## h-boron nitride (P6$_3$/mmc), Mg–N defect pair (Mg$_{\mathrm{B}}$–N$_{\mathrm{B}}$), at the measured lattice, charge 0, spin 1/2, about C1 symmetry, nucleus: B with 3 N at 1.43 to 1.47 Å, 2.45 Å from the atom with the most spin
PBEsol on HSE06 geometries results
isotropic ¹¹B hyperfine coupling constant: -2.44 MHz
¹¹B anisotropic hyperfine constant b (A∥ = a + 2b): 0.55 MHz
C$_Q$(¹¹B): 3.17 MHz
∫(ρ↑ − ρ↓) dV over the atom's Voronoi cell: 0.010 electrons